DFT results

compound; space group; case; method; remark; result
wurtzite AlN; -; pair made of boron substituting for aluminum and magnesium substituting for aluminum, charge 0, spin 1/2, about Cs symmetry, nucleus: B with 3 N at 1.47 to 1.54 Å, part of the defect, 2.77 Å from the atom with the most spin; hybrid DFT (HSE06); in a test radical the isotropic part was over 25% off the all-electron value; "¹¹B Fermi contact term A_iso -0.29 MHz; ¹¹B anisotropic hyperfine constant b (A∥ = a + 2b) 0.67 MHz"
monoclinic HfO2; P21/c; S on O's site next to interstitial Cu, charge 0, spin 1/2, on the O site with 3 Hf at a mean 2.08 Å, about C1 symmetry, nucleus: O with 1 Cu at 1.98 Å and 3 Hf at 2.10 to 2.18 Å, 1.98 Å from the atom with the most spin; hybrid DFT (HSE06); this charge is never the stable one; "smallest-magnitude principal value of the ¹⁷O hyperfine tensor -17.1 MHz; ¹⁷O principal hyperfine coupling constant (middle by magnitude) -17.4 MHz; ¹⁷O A-tensor eigenvalue of largest magnitude -45.2 MHz; core-polarization contribution to the ¹⁷O isotropic hyperfine coupling constant 7.36 MHz"
(100) silicon with a 2×1 dimer reconstruction and every dimer atom singly F-terminated; -; etch step (*Si)2(*SiF)SiF + CF3(g) → (*Si)(*SiF)SiF(CF3) + *Si• (CF3• breaking the Si-Si back bond), 1.18 nm² surface cell; HSE06-D3(BJ)//r²SCAN+rVV10 with a ωB97M-V cluster correction; "r2SCAN+rVV10 missed its lab check on barriers; a lower path may exist; for an etchant aimed at that atom, though a free one may go elsewhere; semilocal DFT tends to lower or remove radicals' barriers"; "energy barrier from the adsorbed reactants to the transition state 0.60 eV; relative TS energy (separated reactants = 0) 0.41 eV; reverse barrier 1.02 eV; effective barrier (largest energy rise from an earlier to a later state along the pathway) 0.60 eV"
cubic diamond (C); -; pair made of interstitial carbon and a hydrogen interstitial, total magnetic moment 0 μB for q = +1 and 1 μB for q = 0; DFT (r2SCAN); such values missed their lab check; "emission linewidth at 0 K for electron capture by the +1 charge state 0.24 eV; full width at half maximum of the emission band at 0 K for hole capture at charge 0 0.23 eV"
free monolayer of h-BN; -; one impact of a neutral 25 eV F atom, incident along the normal, aimed at a point 0.1 Å from the highest B atom, on a line that passes 0.10 Å from B at the top and 1.38 Å from N at the top, slab at 0 K, depths below the host's highest atom, negative above it; r²SCAN molecular dynamics; one trajectory, not a mean; "E_k(slab) after 0.6 fs 0.00 eV; E_k(slab) after 4.5 fs 0.01 eV; E_k(slab) after 8.4 fs 0.06 eV; E_k(slab) after 12.3 fs 0.36 eV; E_k(slab) after 14.7 fs 5.69 eV; E_k(slab) after 28.1 fs 12.62 eV"
amorphous InGaO_x (In/Ga = 3/1); -; "H atom (neighbours In at 1.85 Å (which has 4 O), In at 2.27 Å (5 O), In at 2.28 Å (5 O); nearest O at 2.65 and 2.78 Å) at an O vacancy holding one H (charge +1; as H on metal; the missing O was bonded to 4 In; nearest metals In at 1.9 Å, In at 2.3 Å, In at 2.6 Å, In at 2.8 Å and In at 3.3 Å)"; HSE06 on r²SCAN geometries; "such values missed their lab check, which had only other elements; a learned potential made the glass"; "C_Q(²H) 0.035 MHz; electric field gradient asymmetry parameter 0.32"
4H-SiC; P63mc; B on C's site next to Sc on Si's site, 4H polytype, charge -1, spin 1/2, on the hexagonal site of C and the quasi-cubic site of Si, about Cs symmetry, nucleus: Si with 3 C at 1.88 to 1.89 Å and 1 B at 1.90 Å, 1.9 Å from the atom with the most spin, mean of 2 alike; hybrid DFT (HSE06); the isotropic part lacks core polarization; "smallest-magnitude principal value of the ²⁹Si hyperfine tensor 27.4 MHz; ²⁹Si principal hyperfine coupling constant (intermediate in magnitude) 28.8 MHz; ²⁹Si principal hyperfine coupling constant of largest magnitude 31.1 MHz"
HfO2:(Y,Ta) in the polar Pca2₁ phase, on 6.25% and 6.25% of cation sites respectively; -; (001) thin film under +2% biaxial strain, one quasirandom Hf28Y2Ta2O64 supercell; r²SCAN+rVV10; -; mean polar shift of the anions from ideal fluorite positions 0.260 Å
ordered In0.25Al0.75As; P-43m; chlorine interstitial, ordered phase of the alloy; DFT (r2SCAN); -; "Bader charge of the Cl atom in charge state +1 -0.74 e; Bader charge of the Cl atom in charge state -1 -1.01 e"
wurtzite InN; P63mc; Mo on In's site, charge +3, no free-carrier scattering, 1e20 defects/cm³; PBEsol (partly with r²SCAN force constants) + T-matrix and Boltzmann transport; "the same calculation in r2SCAN missed its lab check on dopants that give free carriers; the change in the bonds probably reaches beyond the atoms calculated; from a small supercell, whose images affect the defect strongly; the host's gap nearly or wholly closes in this functional"; "mode-averaged phonon scattering rate at 0.5 THz due solely to defect-induced mass disorder 0.00058 ns⁻¹; mode-averaged phonon scattering rate at 1 THz due solely to defect-induced mass disorder 0.0095 ns⁻¹; mode-averaged phonon scattering rate at 1.5 THz due solely to defect-induced mass disorder 0.052 ns⁻¹; mode-averaged phonon scattering rate at 2 THz due solely to defect-induced mass disorder 0.20 ns⁻¹; mode-averaged phonon scattering rate at 3 THz due solely to defect-induced mass disorder 2.1 ns⁻¹; mode-averaged phonon scattering rate at 4 THz due solely to defect-induced mass disorder 3.5 ns⁻¹"
the reaction SiH2Cl2* → SiHCl2* + H* on Ni/Si-terminated NiSi(111) precovered with 2.6 PF3 per nm²; -; 1.16 nm² cell; r²SCAN+rVV10//rev-vdW-DF2; not checked against measurements; energy of reaction with all species adsorbed separately -1.55 eV
Ge(100)-(2×1)-Cl with Cl–Ge–Ge–Cl dimers, after uptake of 6.3 O per nm²; -; removal of one surface atom as GeO(g), 1.28 nm² surface cell; HSE06//r²SCAN+rVV10; "not checked against measurements; a rebuilt layer, which a real surface needn't reach; an upper bound"; energy of removal at the most favourable site found, using surface ligands where any are needed 1.97 eV
gas-phase protolysis SiH(N(CH3)2)3 + HI → SiHI(N(CH3)2)2 + HN(CH3)2; -; -; transition-state theory with Eckart tunneling on ωB97M-V//ωB97X-D3(BJ); "this method missed its lab check on rates; overstated, as the saddle lies below the reactants"; "log10 k at 100 °C (high-pressure limit, k in cm³ molecule⁻¹ s⁻¹) -12.9; log10 k at 200 °C (high-pressure limit, k in cm³ molecule⁻¹ s⁻¹) -13.2; log10 k at 300 °C (high-pressure limit, k in cm³ molecule⁻¹ s⁻¹) -13.3; log10 k at 400 °C (high-pressure limit, k in cm³ molecule⁻¹ s⁻¹) -13.4"
hydroxylated α-cristobalite SiO2(101) (single silanols, 4.9 OH/nm²); -; "I atom (in I2Sb; bonded to Sb; one of 2 alike) of the adsorbed product of the step O-H* + SbI3 → O-SbI2* + HI, adsorption density 0.61 nm⁻²"; PBEsol ΔSCF on r²SCAN+rVV10 geometries; "its lab check passed, but had no case like this; the product may have lower forms; less sure, as electrons probably drifted into a level that the hole pulls down"; E_B(I 3d5/2) (adsorbate-free surface E_vac = 0, calibrated to one experimental line) 625.45 eV
amorphous indium gallium zinc oxide with an atomic ratio of In:Ga:Zn = 2:3:1; -; Ga atom (bonded to 4 O at 1.79 to 1.90 Å), pristine, quenched model 8; HSE06 on r²SCAN geometries; "such values missed their lab check; a learned potential made the glass"; C_Q (e²qQ/h) of ⁷¹Ga -20.7 MHz
interstitial oxygen near the interface between amorphous HfO2 and the underlying amorphous In2O3; -; z = 0.3 Å into a-HfO2 (z = 0 at interface 2), bonding neighbors: q = +2, 1 Hf + 2 O, and q = -2, 3 Hf; DFT (r2SCAN); "one site in one model; a metastable level in HSE06; the glass itself may hold the carrier; includes a wider rearrangement of the stack; not converged with the cell's size; its depth differs with its charge; the same calculation in HSE06 missed its lab check"; -1/-2 CTL referenced to the VBM of amorphous In2O3 0.91 eV
2-atom Mg nanocluster on a single-layer 1T-SnS2 nanosheet; -; lowest-energy structure found, surface reactions included; r²SCAN+rVV10; it reacts with the surface, and a lower structure may well be missing; "shortest Mg-Mg internuclear distance in the cluster 3.63 Å; shortest adsorbate–S(surface) distance 2.37 Å; net Bader charge of the cluster 3.31 e; net spin magnetisation of the cluster by Hirshfeld partitioning 0.0 μ_B; metal–support adhesion energy of the whole cluster, with the free cluster held in its adsorbed shape (positive if bound) 4.97 eV"
amorphous form of In2O3; -; "In atom (neighbours O at 2.08, 2.10, 2.16 and 2.20 Å; H at 1.88 Å; nearest metal In at 3.23 Å; 1.88 Å from the defect) at an O vacancy holding one H (charge +1; as H on metal; the missing O was bonded to 3 In; nearest metals In at 2.1 Å, In at 2.2 Å, In at 2.3 Å, In at 3.1 Å and In at 3.2 Å)"; HSE06 on r²SCAN geometries; "such values missed their lab check, which had only other elements; a learned potential made the glass"; "indium-115 quadrupolar coupling C_Q 277 MHz; electric field gradient asymmetry parameter 0.30"
amorphous indium gallium zinc oxide with an atomic ratio of In:Ga:Zn = 3:2:1; -; "Ga atom (bonded to 4 O; 3.70 Å from the defect) at an O vacancy (charge +2; the missing O was bonded to 1 In, 1 Ga and 2 Zn; nearest metals In at 2.2 Å, Zn at 2.3 Å, Ga at 2.5 Å, Zn at 2.6 Å and In at 3.6 Å)"; HSE06 on r²SCAN geometries; "such values missed their lab check; a learned potential made the glass; includes a lasting rearrangement of the glass"; C_Q (e²qQ/h) of ⁷¹Ga 3.9 MHz
α-Al2O3; R-3c; silver substituting for aluminum, charge -1, spin 1/2, about C1 symmetry, nucleus: O with 3 Al at 1.80 to 1.92 Å and 1 Ag at 2.27 Å, 2.27 Å from the atom with the most spin; hybrid DFT (HSE06); -; "smallest-magnitude principal value of the ¹⁷O hyperfine tensor -8.00 MHz; ¹⁷O principal hyperfine coupling constant (middle by magnitude) -8.05 MHz; ¹⁷O A-tensor eigenvalue of largest magnitude -35.8 MHz; core-polarization contribution to the ¹⁷O isotropic hyperfine coupling constant 7.27 MHz"
zinc-blende GaSb; F-43m; Ga on Sb's site next to Ga on Sb's site, in its lowest form at each charge; DFT (r2SCAN); "the pair may not be bound; not checked against measurements"; "relaxation volume in charge state -3 with the Fermi level at the valence band maximum -16.9 Å3; Ω_rel for q = -3 with E_F at the conduction-band minimum -84.7 Å3; lower bound over defect orientations of the formation energy change per unit tensile biaxial strain in the (001) plane, charge -3, Fermi level at VBM 49 meV/%; upper bound over defect orientations of the formation energy change per unit tensile biaxial strain in the (001) plane, charge -3, Fermi level at VBM 97 meV/%; strain sensitivity of the defect formation energy under [110] uniaxial tensile stress, signed minimum over orientations (q = -3, Fermi level at VBM) 13 meV/%; strain coefficient of the formation energy (tension positive) for uniaxial loading along [110] with free lateral relaxation, most positive over orientations, charge -3, Fermi level at E_V 81 meV/%"
β-Si3N4(0001) with 6.0 Cl and 6.0 NH per nm²; -; "etch step (*N)SiCl3 + HCl(g) + H2O(g) → *NH + H2O(g) + SiCl4(g) (HCl breaking the last Si-N back bond, with H2O as the proton's relay; once the site has reacted with 2 HCl), 1.50 nm² cell"; HSE06-D3(BJ)//r²SCAN+rVV10 with a ωB97M-V cluster correction; "r2SCAN+rVV10 missed its lab check on barriers; includes the strain of a crowded layer"; "energy barrier from the adsorbed reactants to the transition state 1.72 eV; relative TS energy (separated reactants = 0) 1.13 eV; activation energy of the reverse reaction starting from the adsorbed products 2.90 eV; effective barrier (largest energy rise from an earlier to a later state along the pathway, including desorption) 1.72 eV"
hydrogen-passivated Si0.5Ge0.5(100)-2×1 surface with a single H bonded to every dimer atom; -; "etch step (*Ge)(*Si)Ge(OH)2 + H2O(g) → (*Si)Ge(OH)3 + *GeH (H2O breaking the Ge-Ge back bond; once the site has reacted with 1 H2O), at the Ge whose 2.44 Å bond ruptures, initially bound to O at 1.79 and 1.80 Å, Si at 2.40 Å and Ge at 2.44 Å, lateral cell area 1.22 nm²"; r²SCAN+rVV10; one random arrangement of the alloy; "zero-point contribution to the activation barrier measured from the adsorbed reactant -0.17 eV; transition-state ZPVE relative to that of the separated reactants -0.06 eV; ZPE correction to the reactant adsorption energy 0.11 eV; ZPE correction to ΔE_rxn (product relative to separated reactants) 0.00 eV"
aqueous cleavage of the Si-Si bond of SiH(OSiH3)2-SiH3 (a cluster model of silicon's native oxide) by F⁻ with NH4⁺; -; explicit solvation by 3 extra waters, 1 molar etchant in preassociated form, associative channel; PBE0-D3(BJ)/SMD//B3LYP-D4; this method missed its lab check; Gibbs free energy of the product complex relative to the separated reactants at 25 °C -69.8 kJ mol⁻¹